Calculated properties

At the r2SCAN on HSE06 geometries level, Li on Ga's site next to N on O's site in β-Ga2O3 (C2/m) (charge +1, spin 1, on the Ga site with 4 O at a mean 1.84 Å and the O site with 3 Ga at a mean 1.91 Å, about C1 symmetry, nucleus: O with 1 N at 1.27 Å, 1 Li at 1.92 Å and 1 Ga at 1.99 Å, 1.27 Å from the atom with the most spin) (remark: in a test radical the isotropic part was over 25% off the all-electron value) shows a ¹⁷O isotropic hyperfine coupling constant of -34.7 MHz and an anisotropic ¹⁷O hyperfine coupling constant b (A∥ = a + 2b) of 18.2 MHz. According to DD-PBE0 on HSE06 geometries, ruthenium at the germanium position in rutile germanium oxide (charge +1, spin 3/2, about D2h symmetry, nucleus: O with 3 Ge at 1.88 to 1.91 Å, 3.92 Å from the atom with the most spin, mean of 8 alike) has a ¹⁷O isotropic hyperfine coupling constant of -0.47 MHz, an anisotropic ¹⁷O hyperfine coupling constant b (A∥ = a + 2b) of -0.38 MHz, an e²qQ/h for ¹⁷O of 7.99 MHz and a Voronoi atomic spin population ρ of 0.004 electrons.